DFT results

Q: What does SCAN+rVV10 give for S incorporated on the O sublattice (1-fold site) in F3O4PSn3 (P1, triclinic) (1/12 substitution) (remark: doubtful: it includes the strain energy of another functional's geometry)?
A: The substitution energy is 3.29 eV.

Q: What does r²SCAN give for a (001)-oriented film of Sc-Ir-Ga compound Sc3Ir2Ga4 (film thickness ~14 Å, plane indexed on the ordered lattice, Pb replacing the outermost Ga atoms)?
A: The calculated band gap is 0.00 eV.

Task: estimate the HSEsol result for a two-dimensional structure of indium gallium selenide InGaSe3 (Cmc21, orthorhombic) (1 layer thick).
Answer: ionization potential 6.72 eV

Q: What does HSE03 give for the (100) face of As2Ga2InSb (Imm2, orthorhombic) (film 8.4 angstroms in thickness)?
A: The calculated smallest direct gap is 1.476 eV.